Calculated properties

compound & symmetry & method & result \\
\hline
HfTiGe2Si2 & F222, No. 22 & PET-OMat-S (machine-learned potential) & Voigt–Reuss–Hill shear modulus 84.34 GPa; Hill Young's modulus EH 205.5 GPa \\
InGa2Al3P6 & Cm, No. 8 & PET-OMat-S+D3(BJ) (machine-learned potential) & Voigt–Reuss–Hill shear modulus 44.26 GPa; Hill Young's modulus EH 112.4 GPa; highest Γ-point phonon frequency of the simulation cell 439.0 cm-1; mixing energy relative to GaAlP2 and InAlP2 in the R3m structure -2.572 meV atom⁻¹ \\